When YHO (yttrium hydride oxide) (#62) is calculated with r2SCAN+rVV10, the E_f is -2.54 eV per atom.